Computed values

We ran LAK on silicon incorporated in place of zirconium in an orthorhombic Hf<sub>0.5</sub>Zr<sub>0.5</sub>O<sub>2</sub> thin-film stack contacted on both sides by TiN(111) (2.1 Å from the outer electrode plane, interface 1, nearest neighbours 6 O, 6.3×10¹³ per cm²) (remark: one site in one model; the defect moves or rebonds away from this site; includes another atom's leaving its site) and found that its electron transfer to the electrode from the defect (QTAIM/Bader), number of electrons is -0.03 and its Q<sub>Bader</sub>(Si) is -0.61 e.
When an O vacancy in a stack of amorphous Al<sub>2</sub>O<sub>3</sub> sandwiched between TaN(001) electrodes (1.9 angstrom from the electrode's outer atomic plane at interface no. 1, bonding partners 2 Al and 1 Ta, 8.0×10¹³ per square centimetre) is calculated with LAK (remark: one site in one model; unstable Bader basins), the electron transfer to the electrode from the defect (QTAIM/Bader), number of electrons is 0.70.
When an O vacancy in a stack of amorphous HfO<sub>2</sub> sandwiched between TaN(001) electrodes (2.1 angstrom from the electrode's outer atomic plane at interface no. 1, bonding partners 3 Hf and 1 Ta, 8.0×10¹³ per square centimetre) is calculated with DFT-HSE06 (remark: one site in one model), the electron transfer to the electrode from the defect (QTAIM/Bader), number of electrons is 0.40.
When W(110)/m-HfO<sub>2</sub>(010)/W(110) stack with an interstitial O (separation of 1.6 Å from the electrode's top atomic plane facing interface 2, areal concentration 9.4×10¹³ cm⁻²) is calculated with LAK (remark: one site in one model), the electron transfer to the electrode from the defect (QTAIM/Bader), number of electrons is -0.99 and the Q<sub>Bader</sub>(O) is -1.35 e.
When N on O's site in a stack of monoclinic HfO2(010) between Pt(111) electrodes (1.3 Å from the electrode's outer plane at interface 1, at a site bonded to 2 Hf + 1 Pt, 9.4×10¹³ per cm²) is calculated with LAK (remark: one site in one model; the defect moves or rebonds away from this site; run without spin), the electron transfer to the electrode from the defect (QTAIM/Bader), number of electrons is -0.05 and the Q<sub>Bader</sub>(N) is -1.06 e.
When N on O's site in a stack of monoclinic HfO2(001) between TaC(001) electrodes (2.1 Å from the electrode's outer plane at interface 1, at a site bonded to 2 Hf + 1 Ta, 7.5×10¹³ per cm²) is calculated with DFT-PBEsol (remark: one site in one model), the electron transfer to the electrode from the defect (QTAIM/Bader), number of electrons is -0.22 and the Q<sub>Bader</sub>(N) is -1.51 e.
When V_O in an W(110)/a-SiO<sub>2</sub>/W(110) stack with 1.8 extra O atoms per nm² (3.8 angstrom from the electrode's outer atomic plane at interface no. 2, inside non-crystalline SiO<sub>2</sub>, bonding partners 2 Si, 8.8×10¹³ per square centimetre) is calculated with DFT-r2SCAN (remark: one site in one model), the electron transfer to the electrode from the defect (QTAIM/Bader), number of electrons is 0.03 and the d<sub>min</sub>(Si–Si) across the vacancy is 2.51 angstrom.
When H interstitial in a stack of monoclinic HfO<sub>2</sub>(010) between two TiN(001) electrodes with 3.7 more O per nm² (separation of 2.2 Å from the electrode's top atomic plane facing interface 1, areal concentration 9.4×10¹³ cm⁻²) is calculated with DFT-PBEsol (remark: one site in one model), the electron transfer to the electrode from the defect (QTAIM/Bader), number of electrons is 0.45 and the Q<sub>Bader</sub>(H) is 0.60 e.
When N_O in a-Al<sub>2</sub>O<sub>3</sub> between molybdenum electrodes with (110) surfaces (1.1 angstrom from the electrode's outer atomic plane at interface no. 1, bonding partners 1 Al and 3 Mo, 8.9×10¹³ per square centimetre) is calculated with LAK (remark: one site in one model; unstable Bader basins), the electron transfer to the electrode from the defect (QTAIM/Bader), number of electrons is -0.30 and the Q<sub>Bader</sub>(N) is -1.64 e.
We ran DFT-HSE06 on Nb on Si's site in a stack of amorphous SiO<sub>2</sub> between Mo(110) electrodes with 1.8 more O per nm² (2.6 Å from the outer electrode plane, interface 1, nearest neighbours 4 O, 8.9×10¹³ per cm²) (remark: one site in one model) and found that its electron transfer to the electrode from the defect (QTAIM/Bader), number of electrons is -0.23 and its Q<sub>Bader</sub>(Nb) is 2.14 e.
When N on O's site in a stack of amorphous HfO2 and amorphous SiO2 between TiN(001) electrodes with 1.7 more O per nm² (site 2.0 Å from the electrode's outer plane (interface 1, amorphous HfO<sub>2</sub>), 2 Hf + 1 Ti neighbours, 8.6×10¹³ /cm²) is calculated with DFT-PBEsol (remark: one site in one model), the electron transfer to the electrode from the defect (QTAIM/Bader), number of electrons is -0.31 and the Q<sub>Bader</sub>(N) is -1.50 e.
When the O site occupied by N in a stack of amorphous SiO<sub>2</sub> between two Ru(0001) contacts with an extra 1.1 O per nm² (6.9 angstrom from the electrode's outer atomic plane at interface no. 1, inside non-crystalline SiO<sub>2</sub>, bonding partners 2 Si, 10.5×10¹³ per square centimetre) is calculated with LAK (remark: one site in one model; a level is partly filled, so the charge isn't a whole one), the electron transfer to the electrode from the defect (QTAIM/Bader), number of electrons is -0.40 and the Q<sub>Bader</sub>(N) is -2.17 e.
We ran DFT-PBEsol on interstitial N in a stack of monoclinic HfO2(010) between Mo(110) electrodes (1.4 Å from the electrode's outer plane at interface 1, 9.4×10¹³ per cm²) (remark: one site in one model) and found that its electron transfer to the electrode from the defect (QTAIM/Bader), number of electrons is -1.15 and its Q<sub>Bader</sub>(N) is -1.56 e.
When Ti substituting for Al in a stack of amorphous Al<sub>2</sub>O<sub>3</sub> sandwiched between TiN(001) electrodes (2.0 Å from the outer electrode plane, interface 1, nearest neighbours 4 O, 8.6×10¹³ per cm²) is calculated with DFT-HSE06 (remark: one site in one model; the defect moves or rebonds away from this site), the electron transfer to the electrode from the defect (QTAIM/Bader), number of electrons is -0.05 and the Q<sub>Bader</sub>(Ti) is 1.99 e.
We ran DFT-r2SCAN on N on O's site in a stack of amorphous Al2O3 between W(110) electrodes with 6.2 more O per nm² (1.2 Å from the electrode's outer plane at interface 1, at a site bonded to 1 Al + 3 W, 8.8×10¹³ per cm²) (remark: one site in one model) and found that its electron transfer to the electrode from the defect (QTAIM/Bader), number of electrons is -0.28, its N–Al bond length, the shortest bond of the N atom is 1.84 angstrom and its Q<sub>Bader</sub>(N) is -1.75 e.